Calculated properties

compound & space group & method & result \\
\hline
Ti6C5F & #12 & r²SCAN & principal component of the electric field gradient at the fluorine site -0.79 ×10²¹ V/m²; EFG asymmetry parameter η at the F site 0.33 \\
K3RhF6 & C2/m & r²SCAN & principal component of the electric field gradient at the rhodium site 0.39 ×10²¹ V/m²; EFG asymmetry parameter η at the Rh site 0.10 \\